Calculated properties

TlSr2AtO6 (R3)
functional: HSE06
calculated band gap: 1.68 eV